Relaxed structures from a DFT study of (CH3)3CNH2 adsorbed on Ru(0001) precovered with 1.3 hfac per nm²

They can include metastable forms and reference structures, such as a clean host or a free molecule. Learned potentials proposed many of the starting structures, and made any amorphous part.

A slab (C14F12H13NO4Ru100), relaxed in rev-vdW-DF2 with the first 50 atoms held:
144
Lattice="13.5531 0 0 -6.7765 11.7373 0 0 0 25" pbc="T T F"
Ru 0 1.565 6
Ru 2.711 1.565 6
Ru 5.421 1.565 6
Ru 8.132 1.565 6
Ru 10.842 1.565 6
Ru -1.355 3.912 6
Ru 1.355 3.912 6
Ru 4.066 3.912 6
Ru 6.777 3.912 6
Ru 9.487 3.912 6
Ru -2.711 6.26 6
Ru 0 6.26 6
Ru 2.711 6.26 6
Ru 5.421 6.26 6
Ru 8.132 6.26 6
Ru -4.066 8.607 6
Ru -1.355 8.607 6
Ru 1.355 8.607 6
Ru 4.066 8.607 6
Ru 6.776 8.607 6
Ru -5.421 10.955 6
Ru -2.711 10.955 6
Ru 0 10.955 6
Ru 2.711 10.955 6
Ru 5.421 10.955 6
Ru 1.355 0.782 8.138
Ru 4.066 0.782 8.138
Ru 6.777 0.782 8.138
Ru 9.487 0.782 8.138
Ru 12.198 0.782 8.138
Ru 0 3.13 8.138
Ru 2.711 3.13 8.138
Ru 5.421 3.13 8.138
Ru 8.132 3.13 8.138
Ru 10.843 3.13 8.138
Ru -1.355 5.477 8.138
Ru 1.355 5.477 8.138
Ru 4.066 5.477 8.138
Ru 6.777 5.477 8.138
Ru 9.487 5.477 8.138
Ru -2.711 7.825 8.138
Ru 0 7.825 8.138
Ru 2.711 7.825 8.138
Ru 5.421 7.825 8.138
Ru 8.132 7.825 8.138
Ru -4.066 10.172 8.138
Ru -1.355 10.172 8.138
Ru 1.355 10.172 8.138
Ru 4.066 10.172 8.138
Ru 6.777 10.172 8.138
Ru 5.409 1.566 10.244
Ru -0.001 1.556 10.278
Ru 2.703 1.568 10.264
Ru 8.13 1.571 10.261
Ru 10.838 1.551 10.29
Ru -1.347 3.913 10.288
Ru 1.37 3.916 10.295
Ru 4.066 3.915 10.271
Ru 6.776 3.912 10.274
Ru 9.49 3.911 10.306
Ru -2.701 6.266 10.26
Ru 0.004 6.265 10.274
Ru 2.708 6.257 10.286
Ru 5.426 6.259 10.279
Ru 8.124 6.256 10.285
Ru -4.072 8.607 10.264
Ru -1.346 8.623 10.25
Ru 1.361 8.599 10.281
Ru 4.076 8.61 10.286
Ru 6.77 8.611 10.283
Ru 5.427 10.941 10.277
Ru -5.424 10.951 10.269
Ru -2.716 10.953 10.261
Ru 0.009 10.952 10.256
Ru 2.715 10.956 10.278
Ru 12.214 0.732 12.348
Ru 1.375 0.765 12.326
Ru 4.027 0.765 12.315
Ru 9.448 0.798 12.348
Ru 0.047 3.076 12.328
Ru 2.721 3.11 12.338
Ru 4.032 5.489 12.331
Ru 9.566 5.518 12.334
Ru 2.752 7.85 12.334
Ru 5.43 7.813 12.337
Ru 8.112 7.844 12.331
Ru -4.068 10.183 12.328
Ru -1.365 10.213 12.316
Ru 1.367 10.153 12.329
Ru 4.062 10.155 12.33
Ru 6.792 10.155 12.337
Ru 6.728 0.736 12.358
Ru 5.368 3.126 12.411
Ru 10.919 3.077 12.385
Ru 8.165 3.152 12.422
Ru -1.345 5.447 12.403
Ru 1.363 5.452 12.369
Ru 6.818 5.467 12.361
Ru -2.721 7.901 12.36
Ru 0.027 7.891 12.42
O 8.583 1.811 14.096
O 7.287 4.291 14.1
O 0.047 5.639 14.06
O -2.761 5.749 14.103
C 7.329 1.24 14.323
C -2.627 7.12 14.325
H 12.457 0.646 14.393
C 6.159 2.117 14.428
C 6.13 3.566 14.357
C -0.008 6.995 14.36
C -1.284 7.689 14.44
H 0.131 2.782 14.52
N 10.93 3.077 14.586
H 9.962 2.762 14.773
H 10.951 4.089 14.805
H 5.312 1.667 14.951
H -1.243 8.644 14.97
F 4.905 5.512 15.08
F 2.272 7.05 15.141
F 8.653 7.305 15.079
H 10.818 0.461 15.164
F 1.659 11.068 15.227
C 11.824 0.878 15.296
C 7.424 0.21 15.436
C 5.261 4.241 15.416
C -3.605 7.59 15.394
C -0.334 2.949 15.525
C 0.981 7.316 15.477
C 11.813 2.373 15.581
F -3.524 8.921 15.621
F -0.499 11.242 15.598
F 4.116 3.555 15.653
H -0.313 4.026 15.729
F 0.92 8.603 15.869
H 12.332 0.327 16.102
H 0.326 2.431 16.238
F 7.689 0.815 16.632
F 5.932 4.329 16.592
F 0.705 6.546 16.567
F -3.358 6.962 16.578
H 10.187 2.199 17.035
C 11.2 2.626 16.971
H 11.139 3.705 17.176
H 11.818 2.163 17.753

A slab (C14F12H13NO4Ru100), relaxed in rev-vdW-DF2 with the first 50 atoms held:
144
Lattice="13.5531 0 0 -6.7765 11.7373 0 0 0 25" pbc="T T F"
Ru 0 1.565 6
Ru 2.711 1.565 6
Ru 5.421 1.565 6
Ru 8.132 1.565 6
Ru 10.842 1.565 6
Ru -1.355 3.912 6
Ru 1.355 3.912 6
Ru 4.066 3.912 6
Ru 6.777 3.912 6
Ru 9.487 3.912 6
Ru -2.711 6.26 6
Ru 0 6.26 6
Ru 2.711 6.26 6
Ru 5.421 6.26 6
Ru 8.132 6.26 6
Ru -4.066 8.607 6
Ru -1.355 8.607 6
Ru 1.355 8.607 6
Ru 4.066 8.607 6
Ru 6.776 8.607 6
Ru -5.421 10.955 6
Ru -2.711 10.955 6
Ru 0 10.955 6
Ru 2.711 10.955 6
Ru 5.421 10.955 6
Ru 1.355 0.782 8.138
Ru 4.066 0.782 8.138
Ru 6.777 0.782 8.138
Ru 9.487 0.782 8.138
Ru 12.198 0.782 8.138
Ru 0 3.13 8.138
Ru 2.711 3.13 8.138
Ru 5.421 3.13 8.138
Ru 8.132 3.13 8.138
Ru 10.843 3.13 8.138
Ru -1.355 5.477 8.138
Ru 1.355 5.477 8.138
Ru 4.066 5.477 8.138
Ru 6.777 5.477 8.138
Ru 9.487 5.477 8.138
Ru -2.711 7.825 8.138
Ru 0 7.825 8.138
Ru 2.711 7.825 8.138
Ru 5.421 7.825 8.138
Ru 8.132 7.825 8.138
Ru -4.066 10.172 8.138
Ru -1.355 10.172 8.138
Ru 1.355 10.172 8.138
Ru 4.066 10.172 8.138
Ru 6.777 10.172 8.138
Ru -1.347 3.895 10.243
Ru -0.013 1.553 10.279
Ru 2.711 1.564 10.266
Ru 5.423 1.568 10.275
Ru 8.127 1.566 10.283
Ru 10.834 1.56 10.271
Ru 1.345 3.92 10.277
Ru 4.07 3.918 10.284
Ru 6.776 3.907 10.289
Ru 9.486 3.904 10.284
Ru 8.119 6.247 10.278
Ru -2.73 6.258 10.256
Ru 0.012 6.268 10.252
Ru 2.695 6.254 10.28
Ru 5.417 6.262 10.289
Ru -4.076 8.59 10.265
Ru -1.358 8.608 10.273
Ru 1.367 8.605 10.27
Ru 4.065 8.608 10.286
Ru 6.779 8.611 10.278
Ru 5.429 10.947 10.293
Ru -5.436 10.959 10.256
Ru -2.695 10.959 10.256
Ru 0.008 10.96 10.28
Ru 2.709 10.954 10.282
Ru 1.408 0.793 12.323
Ru 6.777 0.759 12.326
Ru 9.492 0.76 12.334
Ru 12.161 0.781 12.333
Ru 5.405 3.122 12.331
Ru 10.857 3.113 12.318
Ru 2.744 3.158 12.319
Ru -1.391 5.467 12.295
Ru 4.055 5.495 12.327
Ru 6.751 5.46 12.346
Ru 9.5 5.471 12.311
Ru 2.707 7.835 12.329
Ru 5.378 7.824 12.336
Ru -0.04 7.879 12.348
Ru -4.036 10.178 12.288
Ru -1.328 10.213 12.327
Ru 1.368 10.178 12.337
Ru 4.04 10.187 12.341
Ru 4.01 0.776 12.38
Ru -0.011 3.128 12.364
Ru 8.141 3.125 12.418
Ru -2.643 7.809 12.369
Ru 8.13 7.819 12.361
Ru 1.355 5.482 12.51
Ru 6.777 10.172 12.509
O 2.629 0.476 14.068
O -1.262 7.51 14.075
O 0.28 3.381 14.344
C -1.067 6.117 14.285
O 7.875 8.082 14.342
C -4.336 10.819 14.287
H 6.33 5.142 14.394
C 0.968 4.524 14.518
C 0.387 5.833 14.495
C 7.181 9.223 14.516
C -5.791 10.534 14.494
H 5.558 2.811 14.595
N 8.311 3.163 14.635
H 9.18 3.689 14.8
H 8.545 2.185 14.856
F 2.906 3.224 15.002
H 0.939 6.618 15.028
F 5.223 7.938 15.003
H -6.346 11.322 15.018
F -2.082 10.614 15.098
F -3.306 6.026 15.154
C 6.923 5.083 15.349
H 7.791 5.751 15.295
C 2.169 4.299 15.428
C -2.002 5.67 15.403
C 5.991 8.996 15.44
C -3.4 10.379 15.41
F 3.015 5.357 15.509
C 6.073 2.726 15.579
C 7.292 3.635 15.646
F -2.008 4.327 15.596
F 5.171 10.061 15.564
H 6.337 1.664 15.715
F -3.512 9.076 15.713
H 6.233 5.475 16.112
H 5.336 3.005 16.344
F -3.642 11.085 16.55
F -1.677 6.239 16.591
F 1.77 4.01 16.688
F 6.411 8.659 16.683
C 7.946 3.543 17.034
H 8.837 4.186 17.094
H 8.244 2.507 17.259
H 7.238 3.868 17.81

A slab (C14F12H13NO4Ru100), relaxed in rev-vdW-DF2 with the first 50 atoms held:
144
Lattice="13.5531 0 0 -6.7765 11.7373 0 0 0 25" pbc="T T F"
Ru 0 1.565 6
Ru 2.711 1.565 6
Ru 5.421 1.565 6
Ru 8.132 1.565 6
Ru 10.842 1.565 6
Ru -1.355 3.912 6
Ru 1.355 3.912 6
Ru 4.066 3.912 6
Ru 6.777 3.912 6
Ru 9.487 3.912 6
Ru -2.711 6.26 6
Ru 0 6.26 6
Ru 2.711 6.26 6
Ru 5.421 6.26 6
Ru 8.132 6.26 6
Ru -4.066 8.607 6
Ru -1.355 8.607 6
Ru 1.355 8.607 6
Ru 4.066 8.607 6
Ru 6.776 8.607 6
Ru -5.421 10.955 6
Ru -2.711 10.955 6
Ru 0 10.955 6
Ru 2.711 10.955 6
Ru 5.421 10.955 6
Ru 1.355 0.782 8.138
Ru 4.066 0.782 8.138
Ru 6.777 0.782 8.138
Ru 9.487 0.782 8.138
Ru 12.198 0.782 8.138
Ru 0 3.13 8.138
Ru 2.711 3.13 8.138
Ru 5.421 3.13 8.138
Ru 8.132 3.13 8.138
Ru 10.843 3.13 8.138
Ru -1.355 5.477 8.138
Ru 1.355 5.477 8.138
Ru 4.066 5.477 8.138
Ru 6.777 5.477 8.138
Ru 9.487 5.477 8.138
Ru -2.711 7.825 8.138
Ru 0 7.825 8.138
Ru 2.711 7.825 8.138
Ru 5.421 7.825 8.138
Ru 8.132 7.825 8.138
Ru -4.066 10.172 8.138
Ru -1.355 10.172 8.138
Ru 1.355 10.172 8.138
Ru 4.066 10.172 8.138
Ru 6.777 10.172 8.138
Ru -0.005 1.563 10.287
Ru 2.714 1.566 10.279
Ru 5.413 1.565 10.284
Ru 8.149 1.572 10.264
Ru 10.844 1.567 10.273
Ru -1.352 3.904 10.281
Ru 1.365 3.916 10.284
Ru 4.06 3.914 10.287
Ru 6.773 3.91 10.269
Ru 9.495 3.925 10.258
Ru -2.703 6.264 10.265
Ru 0.007 6.26 10.276
Ru 2.716 6.257 10.277
Ru 5.419 6.256 10.275
Ru 8.128 6.258 10.262
Ru -4.072 8.603 10.251
Ru -1.358 8.613 10.269
Ru 1.361 8.586 10.286
Ru 4.066 8.598 10.278
Ru 6.773 8.607 10.27
Ru -5.419 10.959 10.268
Ru -2.714 10.952 10.265
Ru -0.008 10.963 10.281
Ru 2.721 10.953 10.268
Ru 5.432 10.961 10.284
Ru 1.323 0.794 12.331
Ru 6.861 0.815 12.335
Ru 2.716 3.104 12.333
Ru 5.401 3.146 12.332
Ru 0.046 3.156 12.338
Ru -1.347 5.453 12.329
Ru 1.338 5.46 12.324
Ru 4.077 5.456 12.342
Ru 6.791 5.48 12.329
Ru 9.478 5.521 12.323
Ru 5.445 7.824 12.333
Ru 8.098 7.807 12.32
Ru -0.03 7.853 12.341
Ru 4.088 10.136 12.311
Ru 1.394 10.159 12.287
Ru 6.785 10.16 12.33
Ru 4.102 0.769 12.36
Ru 12.192 0.751 12.371
Ru 8.122 3.198 12.383
Ru 10.868 3.191 12.421
Ru -2.735 7.786 12.409
Ru 2.725 7.808 12.424
Ru -4.127 10.162 12.393
Ru -1.287 10.2 12.43
Ru 9.492 0.696 12.457
O 10.894 0.926 14.074
O 8.079 0.983 14.099
O -0.764 8.899 14.094
O -2.211 11.313 14.076
C 8.198 2.353 14.336
C -3.343 10.544 14.33
C 10.819 2.288 14.36
C 9.526 2.953 14.448
C -1.996 8.295 14.351
C -3.216 9.092 14.427
H 4.061 5.608 14.619
N 2.481 7.92 14.629
H 5.256 7.775 14.708
H 1.532 7.547 14.774
H 2.392 8.933 14.797
H 9.548 3.906 14.981
H -4.032 8.604 14.965
F 2.163 0.702 15.099
F -0.457 2.354 15.142
F 5.915 2.521 15.078
F -0.805 6.44 15.285
C 7.207 2.813 15.401
C -4.219 11.173 15.41
C 11.806 2.642 15.468
H 2.509 5.36 15.485
C 3.491 5.855 15.544
C -1.854 7.285 15.48
F 7.271 4.152 15.619
C 4.73 8.039 15.649
F -5.343 10.448 15.641
F -2.969 6.537 15.655
C 3.366 7.363 15.721
H 4.65 9.137 15.697
F -1.796 3.95 15.8
H 4.057 5.414 16.378
H 5.369 7.699 16.478
F 11.527 1.928 16.59
F 7.452 2.203 16.587
F -3.547 11.259 16.585
F -1.61 7.919 16.661
H 1.685 7.215 17.112
C 2.68 7.682 17.058
H 2.562 8.769 17.189
H 3.281 7.302 17.896
